Calculated properties

According to r2SCAN, P at the Si position (site 1 of 6) in Si3C2Ge (P1) (1 out of 12) has a D(E) averaged from about 0.4 eV below to about 0.4 eV above EF of 0.128 states/eV per atom.

At the r2SCAN level, As at the Se position (site 1 of 6) in Cs2ZnP2Se6 (P-1) (1 out of 24) shows a net μ_spin per cell of 1.001 μ_B and a largest local magnetic moment (spin contribution) of 0.249 μ_B.